First-principles data

monoclinic gallium(III) oxide, Se atom occupying an O lattice site (Se_{O}), on the O site with 3 Ga neighbours at a mean 1.91 Å, net spin 0 μB at charge +4 and 1 μB at charge +3, in a metastable form at charge +4 by r2SCAN meta-GGA (remark: it has rearranged away from the named sites; one charge is never the lowest (negative U); an unsure charge correction; such values missed their lab check) → ħω_eff, charge state q = +4, along the +4/+3 configuration coordinate 44 meV, Franck–Condon relaxation energy in charge state +3 after a vertical transition from charge state +4 2.01 eV, SHR in charge state +3, from the geometry of charge state +4 76, ħω_eff, charge state q = +3, along the +4/+3 configuration coordinate 24 meV
clean Si(111)(2×2) with adatoms, band of the symmetric Si-Cl stretch of Cl bonded to Si (mixed with the Si-Si stretch of SiH bonded to two Cl and Si; one mode per cell) at the reacting site after the step SiH2Cl2(g) → SiHCl2* + H* (at an adatom and the nearest rest atom (bare Si and bare Si)), 1.5 nm² cell by r²SCAN+rVV10 (remark: the product may have lower forms) → band position (harmonic approximation) 534 cm⁻¹, harmonic frequency with H replaced by D 503 cm⁻¹
amorphous In-Ga-Zn oxide (In:Ga:Zn = 2:1:2), O atom (bonded to 1 In and 2 Zn; 2.94 Å from the defect) at interstitial H (charge +1; as a hydroxyl; nearest metals Zn at 2.5 Å, Ga at 2.5 Å, Zn at 2.5 Å, In at 2.7 Å and In at 2.7 Å) by r2SCAN meta-GGA (remark: not checked against measurements; a learned potential made the glass; includes a lasting rearrangement of the glass; without the cell's charged background, about 0.2 eV higher per unit of positive charge; with the core hole its sign may differ) → initial-state chemical shift of the O 1s binding energy from its mean in the defect-free film -0.15 eV, initial-state ΔBE(O 1s) vs. the same atom without the defect -0.15 eV
GaN(0001) with three F for every four top Ga atoms, ligand transfer F* + SiHCl(CH3)2 → Cl* + SiHF(CH3)2, which hands Cl to a top Ga atom (originally bonded to 3 N and 3 F), 1.40 nm² cell by r²SCAN+rVV10 (remark: the polar slab has an unscreened field) → ZPE correction to Ea (from the adsorbed state) 0.01 eV, difference in zero-point vibrational energy between the transition state and the separated reactants 0.01 eV, ZPVE correction to the adsorption energy before reaction -0.01 eV
rhenium (space group P63/mmc, no. 194), C–vacancy complex, C next to 5 Re by r²SCAN+rVV10 on rescaled r²SCAN geometries (remark: not checked against measurements) → binding energy Eb between the vacancy and the C interstitial (zero-point vibrations omitted, positive if binding is favourable) 0.56 eV, trapping energy of interstitial carbon at the vacancy (positive if trapping is favourable, including r2SCAN zero-point energy) 0.58 eV
aqueous-phase oxidation of GeH2(OH)-SiH3 (a cluster representing SiGe) at the Ge-Si bond by the ClO⁻ ion, 3 further explicit waters, etchant at 1 mol/L, multistep oxidation by DLPNO-CCSD(T)/CBS//B3LYP-D4 plus ωB97M-V/SMD solvation (remark: this method missed its lab check; the change with temperature is unreliable; only the oxidant's O transfer was searched, and its Cl transfer may be much faster; ωB97M-V's barriers for Ge and SiGe are far above those from measured etch rates) → log10(k_Eyring/s⁻¹) per bond at 80 °C with 1 mol/L etchant 3.6
NiAl bicrystal (CsCl structure type) with Ni atoms replaced by Co at its Σ9 (221)[1-10] symmetric tilt boundary, 4.06 solute atoms per nm² by r²SCAN + Landauer transport (remark: this method missed its lab check on pure metals' clean boundaries; a lower structure may exist; the solute hardly binds there; the solute's site lies off the boundary plane; what a magnetic solute adds depends strongly on the functional; the functionals differ on the solute's moment; may not be converged) → solute contribution to the specific grain boundary resistance 0.050 fΩ m², resistance-area product 1.16 fΩ m², mean electron reflectivity 55.2 %, Landauer conductance per unit area 0.4743 ×10¹⁵ S/m²
gaseous MnF4, name: manganese tetrafluoride by binary-encounter-Bethe (BEB) theory on G0W0 levels//ωB97X-D3(BJ) (remark: not checked against measurements) → total electron ionization cross section at 15 eV 0.0393 Å², total electron ionization cross section at 20 eV 1.03 Å², total electron ionization cross section at 30 eV 3.39 Å², total electron ionization cross section at 50 eV 6.00 Å², total electron ionization cross section at 70 eV 7.18 Å², total electron ionization cross section at 100 eV 7.84 Å²
cubic Y2O3 (space group Ia-3), Zn on Y's site, on the Y site with 6 O neighbours at a mean 2.28 Å, net spin 1 μB at charge -2 and 0 μB at charge -3 by HISS (remark: it has rearranged away from the named sites; one charge is never the lowest (negative U)) → configuration coordinate displacement ΔQ for the -2/-3 transition 3.71 amu^½ Å, largest atomic displacement between the -2 and -3 charge states 0.57 Å
reaction Al(CH3)2(Cp)* → Al(CH3)(Cp)* + CH3* on Al-terminated Ni2Al3(10-11) by rev-vdW-DF2 → Al–C distance in the transition state, breaking bond 2.73 Å, magnitude of the imaginary vibrational wavenumber at the saddle point, slab kept rigid 58 cm⁻¹, net Bader charge of the adsorbate at the transition state -1.27 e, ZPE correction to the forward barrier 0.05 eV
missing O atom with H added, near the boundary of amorphous HfO2 on amorphous SiO2, 5.5 Å into the amorphous HfO2 from interface 1 by HSE06 hybrid DFT (remark: one site in one model; not checked against measurements) → detachment energy of hydrogen as a free atom, with the charge state staying at +1 3.68 eV, H binding energy with EF at the conduction band edge of a-HfO2 (free-atom reference, positive = bound) 2.47 eV
fluorine outdiffusion at the palladium (111) surface, 1.7 F atoms/nm², from its most stable site 2.15 to 4.3 Å deep to that on the surface by r²SCAN+rVV10 on rescaled rev-vdW-DF2 geometries (remark: not checked against measurements; a host atom moved far off its site; the saddle leads to a state with a displaced host atom) → overall classical barrier height (ZPE excluded) 0.86 eV
amorphous indium gallium zinc oxide with an atomic ratio of In:Ga:Zn = 5:1:6, In atom (with a share of the trapped electrons; neighbours O at 2.10, 2.42, 2.48, 2.49 and 2.56 Å; nearest metal Zn at 2.52 Å; 2.66 Å from the defect) at interstitial H (charge -1; as a hydroxyl; nearest metals Zn at 2.3 Å, Zn at 2.6 Å, In at 2.7 Å, In at 2.9 Å and In at 2.9 Å) by r2SCAN meta-GGA (remark: not checked against measurements; a learned potential made the glass; it may ionize in a larger cell; metals trap two of the electrons, and in HSE06 such forms are almost never as stable as charge +1; includes a lasting rearrangement of the glass; without the cell's charged background, about 0.2 eV higher per unit of positive charge; with the core hole its sign may differ) → initial-state chemical shift of the In 1s binding energy from its mean in the defect-free film 0.41 eV, initial-state ΔBE(In 1s) vs. the same atom without the defect 0.24 eV
zinc blende ZnO with Ge on 4.17% of the cation sites and compensating vacancies on 4.17% of the cation sites, stress-free, one quasi-random Zn44Ge2O48 cell by r²SCAN+rVV10 → mean qB(Ge) 2.41 e, mean qB(Zn) 1.28 e, mean qB(O) -1.28 e
gaseous SnH3(SiMe3), name: trihydrido(trimethylsilyl)tin by binary-encounter-Bethe (BEB) theory on G0W0 levels//ωB97X-D3(BJ) (remark: not checked against measurements) → Maxwell-averaged electron ionisation rate coefficient ⟨σv⟩ at Te = 2 eV 5.5e-16 m³/s, Maxwell-averaged electron ionisation rate coefficient ⟨σv⟩ at Te = 3 eV 4.5e-15 m³/s, Maxwell-averaged electron ionisation rate coefficient ⟨σv⟩ at Te = 5 eV 2.9e-14 m³/s, Maxwell-averaged electron ionisation rate coefficient ⟨σv⟩ at Te = 10 eV 1.4e-13 m³/s
Al(N(CH3)2)3Cl/RuAl(110) (Al/Ru termination) by r²SCAN+rVV10//rev-vdW-DF2 (remark: the same calculation in rev-vdW-DF2 missed its lab check; the slab's lower magnetic state isn't used) → ΔE_form, energy zero set by solid Al and CH4, NH3, HCl and H2 gases 1.20 eV